phonons alone in r2SCAN, at 300 K predicts that hexagonal Ge3 Nb2 Zr3 (space group No. 193) has an electron mean free path λ at 300 K (r2SCAN, with any SOC correction) of 3.9 nm and a r2SCAN electron-phonon resistivity at 300 K, SOC-corrected where applicable of 61.74 uOhm cm. r2SCANh, of the electrons alone, at long wavelengths gives orthorhombic CaTiO3 (space group Pnma) a birefringence magnitude of 0.010 and a refractive index of 2.286. As measured, it has a size of the birefringence of 0.017 (perovskite, at 589 nm) and a refractive index of 2.38 (perovskite, at 589 nm, single value). r2SCAN predicts that BiRhSe (space group P213) has a density of 10.19 g/cm³, a formation energy with respect to competing phases of -103 meV per atom and a cohesive energy of 3.89 eV/atom. Experiment gives it a density of 10.47 g/cm³ (pyrite type, 298 K, ordered, X-ray density). Ziman's formula (on r2SCAN's electron-phonon coupling, with PBEsol's spin-orbit correction) predicts that orthorhombic In4 Ir1 Sr1 (space group No. 51) has a relative increase in electron-phonon resistivity with temperature at 300 K in r²SCAN (spin-orbit correction included, if any) of 0.345 % per K. r2SCAN gives BiZr4Te3 (space group Pmmn) a density of 7.41 g/cm³, a formation energy with respect to competing phases of 13 meV per atom, a cohesive energy of 4.87 eV/atom and a total density of states (TDOS) at EF of 0.59 per eV per atom. r2SCAN+rVV10 predicts that ScSeS (space group C2/m) has a magnetic moment per atom of 0.00 μB/atom. HSE06, on the structure from r2SCAN predicts that monoclinic Ca3 Ga1 N3 (space group No. 12) has an ε∞ (HSE06) of 5.38. r2SCAN gives rhombohedral Na1 S2 Y1 (space group No. 166) a magnetic moment per atom of 0.00 μB/atom. r2SCAN+rVV10 predicts that orthorhombic ordered InSb0.25P0.75 (space group No. 38) has a ΔHf of -0.27 eV/atom. r2SCAN+rVV10 gives rhombohedral In1 Ni3 Se2 Sn1 (space group No. 166) a mean atomic volume of 16.8 Å³/atom. r2SCAN+rVV10 gives X2-Y2SiO5 a bulk modulus B of 93 GPa. Experiment gives it a bulk modulus of 108 GPa (X2, ceramic). r2SCAN predicts that a (100)-oriented orthorhombic Al9 Ir3 Pr2 surface (space group No. 63) has a surface formation energy of 1.68 J m-2.